formula & symmetry & method & remark & result \\
\hline
CdY$_2$PbO$_6$ & R3 & r2SCAN & - & calculated band gap 1.97 eV \\
CH$_4$N$_6$ & P2$_1$/c & r2SCAN+rVV10 shifted to the HSE06 gap & - & refractive index at 589 nm (at 7° from a) 1.50; refractive index at 589 nm (along b) 1.82; refractive index at 589 nm (nearly perpendicular to the ab plane) 1.84 \\
Fe$_2$Zr$_3$Ge$_4$ & C2/m & r2SCAN & metallic, and in good metals electrons carry most of the heat & bulk over shear modulus 1.95; longitudinal sound speed 5.44 km/s; transverse sound speed 3.00 km/s; mean sound speed 3.35 km/s; Debye temperature 389 K; minimum lattice thermal conductivity 0.97 W/(m K) \\
Ru2GeAs & Pmc21 & r2SCAN & - & plasma frequency 2.62 eV; rms Fermi velocity 3.31 ×10⁵ m/s; resistivity times mean free path 24.5 ×10⁻¹⁶ Ω m²; lowest plasma frequency 1.90 eV; highest plasma frequency 3.51 eV; resistivity times mean free path along best axis 14.1 ×10⁻¹⁶ Ω m² \\
Mn$_{21}$W$_2$C$_6$ & Fm$\bar{3}$m & r2SCAN & - & electrons per atom (filled shells, W 5d) 5.1; band centre from the Fermi level (filled shells, W 5d) -2.85 eV; electrons per atom (filled shells, Mn 3d) 5.7; band centre from the Fermi level (filled shells, Mn 3d) -2.70 eV; electrons per atom (filled shells, C 2p) 3.5; band centre from the Fermi level (filled shells, C 2p) -5.28 eV \\
ZnCo$_2$CrC & P4/mmm & r2SCAN & - & colour CIELAB (L*) 77; colour CIELAB (a*) 1; colour CIELAB (b*) 4; colour CIELAB (C*) 4 \\
CaCuTiP$_3$O$_{12}$ & R3c & r2SCAN & - & formation energy -2.47 eV/atom \\
ReCl$_3$ & R$\bar{3}$m & r2SCAN+rVV10 & - & electrons per atom (filled shells, Re 5d) 5.3; band centre from the valence band top (filled shells, Re 5d) -3.68 eV; electrons per atom (filled shells, Cl 3p) 5.3; band centre from the valence band top (filled shells, Cl 3p) -3.54 eV \\
PdTeSe & Pmn2$_1$ & r2SCAN & - & reflectance (450 nm) 36 %; reflectance (550 nm) 49 %; reflectance (633 nm) 55 %; reflectance (650 nm) 55 % \\
TcTb$_6$O$_{12}$ & R$\bar{3}$ & HSE06 & 4f levels left out & calculated least direct gap 1.61 eV \\
Ga$_2$Nb$_5$Ge & I4/mcm & r2SCAN & - & reflectance (450 nm) 49 %; reflectance (550 nm) 51 %; reflectance (633 nm) 52 %; reflectance (650 nm) 52 % \\
Ca$_2$SiSe$_4$ & Ama2 & HSE06 & - & calculated least direct gap 3.23 eV; calculated band gap with spin-orbit coupling 3.20 eV \\
Pm$_2$LiCsS$_4$ & Cmcm & HSE06 & 4f levels left out & calculated least direct gap 2.73 eV \\
AlCr$_2$B$_2$ MAB phase & - & r2SCAN & - & field gradient Vzz (Cr) -1.64 ×10²¹ V/m²; field gradient's asymmetry (Cr) 0.77; quadrupole coupling size (Cr) 5.94 MHz; highest NQR line (Cr) 3.25 MHz; field gradient Vzz (Al) -0.75 ×10²¹ V/m²; field gradient's asymmetry (Al) 0.41 \\
Sn$_2$Ag$_2$Sc$_2$La & R$\bar{3}$m & r2SCAN & - & colour CIELAB (L*) 75; colour CIELAB (a*) 1; colour CIELAB (b*) 2; colour CIELAB (C*) 3 \\
UBa$_3$TlS$_6$ & R$\bar{3}$c & r2SCAN+rVV10 & - & mean Bader charge (Tl) 0.54 e; mean Bader charge (Ba) 1.50 e; mean Bader charge (U) 2.14 e; mean Bader charge (S) -1.20 e \\
AlGa$_3$Pd$_4$ & R3 & r2SCAN & - & states at the Fermi level 0.26 per eV per atom \\
CsPuS$_2$O$_8$ & P$\bar{1}$ & HSE06 & - & calculated least direct gap 3.79 eV \\
SnIn$_2$Y & P4/mmm & r2SCAN & - & resistivity times mean free path along worst axis 12.6 ×10⁻¹⁶ Ω m² \\
Pr$_2$CeNa$_3$S$_6$ & C2/m & r2SCAN+rVV10 & 4f levels left out & energy above hull 0.0 meV/atom; density 3.86 g/cm³; net moment without the 4f moments of Pr 1 μB per formula unit \\
Ge2AsTe6 & C2/c & r2SCAN+rVV10 & - & quadrupole coupling size (As) 34.5 MHz; highest NQR line (As) 19.9 MHz \\
Zn$_2$Rh$_4$MnHf & P4/mmm & r2SCAN & - & calculated band gap with spin-orbit coupling 0.00 eV \\
Al$_2$InZr & I$\bar{4}$m2 & r2SCAN & - & elastic constant (C11) 179 GPa; elastic constant (C12) 87.5 GPa; elastic constant (C13) 45.9 GPa; elastic constant (C33) 193 GPa; elastic constant (C44) 83.0 GPa; elastic constant (C66) 113 GPa \\
GaMnNi$_2$ & C2/m & r2SCAN & - & elastic constant (C11) 304 GPa; elastic constant (C12) 118 GPa; elastic constant (C13) 84.9 GPa; elastic constant (C22) 225 GPa; elastic constant (C23) 147 GPa; elastic constant (C33) 283 GPa \\